HSE06 run on Ag4Mn3Te8 (R-3m) finished: maximum site-projected spin moment = 4.329 μ_B
MACE-MPA-0 (machine-learned potential) run on Na2Li2NpO5 (#8) finished: volume per atom = 12.2 Å³ per atom
PBEsol run on FePdNi (#107) finished: N(E) within ~0.2 eV of EF = 0.761 states/eV per atom, ⟨vF⟩ = 4.020 10⁵ m/s, spin polarization around the Fermi energy = -53.66 %, G_VRH = 86.49 GPa, aggregate Young's modulus Y (VRH) = 227.6 GPa, elastic modulus C11 = 344.9 GPa
r²SCAN run on Ca2MnNi3As4 (#21), P-on-As substitution (PAs) (site 1 of 3), 1 out of 12 finished: N(E) within ~0.4 eV of EF = 0.394 states/eV per atom, spin polarization around the Fermi energy = 13.38 %, cell spin magnetic moment = 11.15 μ_B, maximum site-projected spin moment = 3.712 μ_B